Simulation summary

Formula & Symmetry & Method & Result \\
\hline
monoclinic K2ScNpS4 & P2/m, monoclinic & r²SCAN+rVV10 & nearest neighbours (Sc–S) 2.63 Å; nearest neighbours (Np–S) 2.78 Å; nearest neighbours (K–S) 3.10 Å \\
tetragonal Ta2NiB2 & P4/mbm, tetragonal & r2SCAN meta-GGA & nearest neighbours (B–B) 1.79 Å; nearest neighbours (Ni–B) 2.35 Å; nearest neighbours (Ta–B) 2.39 Å \\
Mg8RhPd2 & C2/m & r2SCAN meta-GGA & nearest neighbours (Mg–Rh) 2.64 Å; nearest neighbours (Mg–Pd) 2.69 Å \\
triclinic AcB2O4Br & P-1, triclinic & r2SCAN meta-GGA & nearest neighbours (B–O) 1.32 Å; nearest neighbours (Ac–O) 2.49 Å; nearest neighbours (B–Br) 3.06 Å \\
monoclinic Hf4Fe2Ga5 & P2/m, monoclinic & r2SCAN meta-GGA & nearest neighbours (Fe–Fe) 2.47 Å; nearest neighbours (Fe–Ga) 2.54 Å; nearest neighbours (Hf–Fe) 2.56 Å; nearest neighbours (Ga–Ga) 2.65 Å \\
monoclinic Fe5Co3 & P2/m, monoclinic & r2SCAN meta-GGA & nearest neighbours (Fe–Co) 2.43 Å \\
tetragonal Y3Ir5B2 & P4/mbm, tetragonal & r2SCAN meta-GGA & nearest neighbours (Ir–B) 2.23 Å; nearest neighbours (Y–B) 2.87 Å; nearest neighbours (Y–Ir) 2.90 Å \\
tetragonal Y5Ir4Zn & P4/mmm, tetragonal & r2SCAN meta-GGA & nearest neighbours (Y–Ir) 2.93 Å; nearest neighbours (Y–Zn) 3.07 Å \\
Ta2PtTe6 & C2/m & r²SCAN+rVV10 & nearest neighbours (Pt–Te) 2.67 Å; nearest neighbours (Ta–Te) 2.77 Å \\
cubic ThP2O7 & - & r2SCAN meta-GGA & nearest neighbours (P–O) 1.52 Å; nearest neighbours (Th–O) 2.30 Å \\
monoclinic Ba6AsN2Br3 & C2/m, monoclinic & r²SCAN+rVV10 & nearest neighbours (Ba–N) 2.79 Å; nearest neighbours (Ba–As) 3.16 Å; nearest neighbours (Ba–Br) 3.29 Å \\
monoclinic Sr4AgN & P21/c, monoclinic & r2SCAN meta-GGA & nearest neighbours (Sr–N) 2.42 Å; nearest neighbours (Sr–Ag) 3.29 Å \\
Li6MgH8 & Fm-3m & r2SCAN meta-GGA & nearest neighbours (Mg–H) 1.92 Å; nearest neighbours (Li–H) 2.04 Å \\
tetragonal Pd4AuGaP & P4/mmm, tetragonal & r2SCAN meta-GGA & nearest neighbours (Pd–P) 2.42 Å; nearest neighbours (Au–Ga) 2.78 Å \\
orthorhombic Pr2O2(CO3) & Cmcm, orthorhombic & r2SCAN meta-GGA & nearest neighbours (C–O) 1.27 Å; nearest neighbours (Pr–O) 2.40 Å \\
tetragonal Ga2SbS4 & I4/m, tetragonal & r²SCAN+rVV10 & nearest neighbours (Ga–S) 2.29 Å; nearest neighbours (Sb–S) 2.77 Å \\
monoclinic CrRu6Ir2 & C2/m, monoclinic & r2SCAN meta-GGA & nearest neighbours (Ru–Ru) 2.61 Å; nearest neighbours (Cr–Ir) 2.65 Å; nearest neighbours (Cr–Ru) 2.65 Å \\
cubic BaPt3Ge3 & Pm-3n, cubic & r2SCAN meta-GGA & nearest neighbours (Pt–Ge) 2.43 Å; nearest neighbours (Ba–Pt) 3.84 Å \\
rhombohedral Sc2AgC & R-3m, rhombohedral & r2SCAN meta-GGA & nearest neighbours (Sc–C) 2.28 Å; nearest neighbours (Sc–Ag) 3.04 Å \\
monoclinic Sr2LaIrO6 & C2/m, monoclinic & r2SCAN meta-GGA & nearest neighbours (Ir–O) 1.93 Å; nearest neighbours (La–O) 2.34 Å; nearest neighbours (Sr–O) 2.55 Å \\
tetragonal CrTiMoO6 & P42nm, tetragonal & r²SCAN+U & nearest neighbours (Ti–O) 1.91 Å; nearest neighbours (Mo–O) 1.93 Å; nearest neighbours (Cr–O) 1.96 Å \\
cubic Eu2ZnGa & Fm-3m, cubic & r2SCAN meta-GGA & nearest neighbours (Eu–Ga) 3.23 Å; nearest neighbours (Eu–Zn) 3.23 Å \\
cubic FeBe4Al & F-43m, cubic & r2SCAN meta-GGA & nearest neighbours (Be–Be) 2.10 Å; nearest neighbours (Fe–Be) 2.49 Å; nearest neighbours (Be–Al) 2.50 Å \\
hexagonal La3IrIn3Si2 & P-62m, hexagonal & r2SCAN meta-GGA & nearest neighbours (Ir–In) 2.87 Å; nearest neighbours (In–Si) 2.91 Å; nearest neighbours (La–Ir) 3.03 Å \\